Calculated properties

delafossite ScCuO$_{2}$ (space group #166) / PBEsol+U / bulk modulus B$_{0}$ 145 GPa